First-principles data

- Mn3Nb2V (P6_3/mmc): r2SCAN magnetic moment 0.00 μ_B/atom
- ScRhSb2 (P-3m1): r2SCAN color coordinate L* 77, CIE 1976 a* coordinate -2, b* value 8, colour coordinate C* (CIELAB) 9